| formula | system | theory | remark | E_seg(6→2), negative = favourable [eV] | layer-6-to-layer-4 segregation energy, negative values favour segregation [eV] |
|---|---|---|---|---|---|
| clean InN(0001) surface with indium adatoms in a (2×2) arrangement | neutral Sb atom on N's site, 1.30 nm² surface cell | rev-vdW-DF2//r2SCAN+rVV10 | r2SCAN+rVV10 missed its lab check; includes a rearrangement of the surface; its electronic state is in doubt | -2.07 | -0.56 |